Simulation summary

Q: What does r²SCAN give for the 99Ru Mössbauer resonance in Ba₃ZrRuO₇ (I4mm, tetragonal)?
A: The ruthenium isomer shift referenced to metallic ruthenium is -0.41 mm/s, the eQV_zz(Ru) is 0.66 mm/s, the main component V_zz of the EFG tensor at Ru is 8.50 ×10²¹ V/m² and the electric field gradient asymmetry η at the ruthenium nucleus is 0.17.

Q: What does r²SCAN give for the 99Ru Mössbauer spectrum of CrMn5Ru2 (C2)?
A: The ruthenium isomer shift referenced to metallic ruthenium is -0.15 mm/s, the eQV_zz(Ru) is -0.19 mm/s, the main component V_zz of the EFG tensor at Ru is -2.49 ×10²¹ V/m² and the electric field gradient asymmetry η at the ruthenium nucleus is 0.91.

Q: What does r²SCAN give for the 99Ru Mössbauer resonance in MgRuRhSb (F4̄3m, cubic)?
A: The ruthenium isomer shift referenced to metallic ruthenium is -0.77 mm/s and the eQV_zz(Ru) is 0.00 mm/s.

Q: What does r²SCAN give for the 99Ru Mössbauer resonance in Sm₃Ru (Pnma, orthorhombic)?
A: The ruthenium isomer shift referenced to metallic ruthenium is 0.22 mm/s, the eQV_zz(Ru) is 0.41 mm/s, the main component V_zz of the EFG tensor at Ru is 5.31 ×10²¹ V/m² and the electric field gradient asymmetry η at the ruthenium nucleus is 0.79.